First-principles data

crystal & symmetry & system & functional & remark & result \\
\hline
amorphous HfO$_2$ with 6.7 OH/nm² & - & reaction O-H* + Ru(EtCp)2 → O-Ru(EtCp)* + EtCpH (Ru(EtCp)2 = bis(ethylcyclopentadienyl)ruthenium) at a full inhibitor layer of 3-hexyne (bound by hexyne + H* → C6H11*; 2.5 per nm²), surface cell area 1.19 nm², p = 10 Pa & transition-state theory on optB88-vdW//r2SCAN+rVV10 & not checked against measurements; from a constrained structure, not a true saddle; one patch of a glass that a learned potential made; with estimated vibrations & log10 of the net rate per site in s⁻¹ at 150 °C, for this reaction in the absence of competing ones -21.4; log10 of the net rate per site in s⁻¹ at 250 °C, for this reaction in the absence of competing ones -17.6; log10 of the net rate per site in s⁻¹ at 350 °C, for this reaction in the absence of competing ones -15.1 \\
InGaZnO$_4$ & P2/m & indium vacancy adjacent to a substitutional hafnium impurity at the indium site, Ga and Zn ordered in rows, charge -1, spin 1/2, on the In site with 6 O at a mean 2.19 Å and the In site with 6 O at a mean 2.19 Å, about C1 symmetry, nucleus: In with 6 O at 2.10 to 2.26 Å, 2.23 Å from the atom with the most spin & DD-PBE0 on HSE06 geometries & the isotropic part lacks core polarization & Fermi contact hyperfine parameter a of ¹¹⁵In -77.0 MHz; axial hyperfine parameter b for indium-115 (with A∥ = a + 2b) -2.13 MHz \\